Calculated properties

DFT (r2SCAN) predicts that LaMgNi2 (space group Pnma) has an electric field gradient Vzz at La of 4.70 ×10²¹ V/m², a La-site field-gradient asymmetry parameter of 0.32, an abs(CQ) for La of 23.4 MHz, a highest pure quadrupole resonance frequency of lanthanum of 4.97 MHz, an electric field gradient Vzz at Mg of -1.11 ×10²¹ V/m² and a Mg-site field-gradient asymmetry parameter of 0.81.
r²SCAN+U predicts that RbMnHP3O10 (space group C2) has an absolute difference between majority- and minority-spin VBM energies of 1.01 eV and an onset of opposite-spin states above the bottom of the conduction band of 2.51 eV.
r²SCAN+rVV10 predicts that BaPt2Se3 (space group P41212) has an electric field gradient Vzz at Ba of 4.23 ×10²¹ V/m², a Ba-site field-gradient asymmetry parameter of 0.79, an abs(CQ) for Ba of 24.1 MHz and a highest pure quadrupole resonance frequency of barium of 13.3 MHz.
r²SCAN+rVV10 gives Ba2In2Bi2Sb (space group C2/m) an average Bader volume of Ba of 30.0 Å3, an average Bader volume of In of 28.9 Å3, an average Bader volume of Bi of 43.0 Å3 and an average Bader volume of Sb of 42.0 Å3.
r²SCAN+rVV10 predicts that CaAuSb (space group R3m) has a nearest-neighbour Au–Sb distance of 2.70 Å and a nearest-neighbour Ca–Au distance of 2.94 Å.
DFT (r2SCAN) gives MgRh14Cu (space group P4/mmm) a ρλ figure of merit along the worst transport axis of 10.8 ×10⁻¹⁶ Ω m² and a transport spin polarization Pt of 1 %.
DFT (r2SCAN) gives Y3Sc4Rh4 (space group Immm) an Y 4d electron count per atom (filled states) of 2.0, a centroid of the occupied Y 4d PDOS (EF = 0) of -2.24 eV, a Sc 3d electron count per atom (filled states) of 1.8, a centroid of the occupied Sc 3d PDOS (EF = 0) of -2.08 eV, a Rh 4d electron count per atom (filled states) of 8.5 and a centroid of the occupied Rh 4d PDOS (EF = 0) of -2.77 eV.
DFT (r2SCAN) gives Y2TiPt3Al4 (space group P-4m2) a reflectance at 450 nm of 46 %, a reflectance at 550 nm of 56 %, a reflectance at 633 nm of 58 % and a reflectance at 650 nm of 58 %.
GW (G0W0@r²SCAN) gives hexagonal lithium phosphide (space group P63/mmc) a calculated bandgap energy of 1.79 eV.
hybrid DFT (HSE06) gives C20H34N4O18U2 (space group P-1) a calculated Eg (direct) of 3.05 eV, a calculated band gap including spin-orbit coupling of 2.85 eV and a calculated spin-orbit-corrected direct band-gap energy of 2.85 eV.
DFT (r2SCAN) gives NiRh4 (space group Immm) a density of electronic states at εF of 1.33 per eV per atom.
DFT (r2SCAN) predicts that Ta2RuRh (space group C2/m) has an imaginary dielectric function ε2 (interband only) at 0.5 eV of 93, an imaginary dielectric function ε2 (interband only) at 0.75 eV of 64, an imaginary dielectric function ε2 (interband only) at 1 eV of 40, an imaginary dielectric function ε2 (interband only) at 1.25 eV of 31, an imaginary dielectric function ε2 (interband only) at 1.5 eV of 34 and an imaginary dielectric function ε2 (interband only) at 2 eV of 28.
r²SCAN shifted to the HSE06 gap gives pyrite-type nickel diselenide a long-wavelength index of refraction of 3.67, an optical permittivity ε_opt of 13.5, an index of refraction n for 589 nm light of 4.52, a direct optical absorption onset E_onset at 1 μm⁻¹ of 1.62 eV, a calculated absorption onset relative to the band gap of 0.01 eV and a direct optical absorption onset E_onset at 10 μm⁻¹ of 1.71 eV.
DFT (r2SCAN) gives TaIrSi (space group P21/m) an imaginary dielectric function ε2 (interband only) at 0.5 eV of 36, an imaginary dielectric function ε2 (interband only) at 0.75 eV of 24, an imaginary dielectric function ε2 (interband only) at 1 eV of 20, an imaginary dielectric function ε2 (interband only) at 1.25 eV of 22, an imaginary dielectric function ε2 (interband only) at 1.5 eV of 23 and an imaginary dielectric function ε2 (interband only) at 2 eV of 25.
DFT (r2SCAN) gives La3Cu2Au (space group P-3m1) an Au 5d electron count per atom (filled states) of 9.5 and a centroid of the occupied Au 5d PDOS (EF = 0) of -5.03 eV.
DFT (r2SCAN) predicts that Ti3CrRu4 (space group P4/mmm) has a magnetic moment of 0.00 Bohr magnetons per atom.